{"compound": "orthorhombic Lu₂Se₂S", "space_group": "Immm, no. 71", "method": "HSE06 hybrid DFT", "theoretical least direct gap [eV]": 2.20, "theoretical band gap with spin-orbit coupling [eV]": 1.59}
{"compound": "ScNb2O6", "space_group": "P21/c", "method": "HSE06 hybrid DFT", "theoretical least direct gap [eV]": 1.61, "theoretical band gap with spin-orbit coupling [eV]": 1.56}
{"compound": "monoclinic LiVMoO₆", "space_group": "Cm, no. 8", "method": "HSE06 hybrid DFT", "theoretical least direct gap [eV]": 4.42, "density [g/cm³]": 3.90, "energy above competing phases [meV/atom]": 32}
{"compound": "Ag3AsS4", "space_group": "Pmn21", "method": "HSE06 hybrid DFT", "theoretical least direct gap [eV]": 1.57, "theoretical band gap with spin-orbit coupling [eV]": 1.56}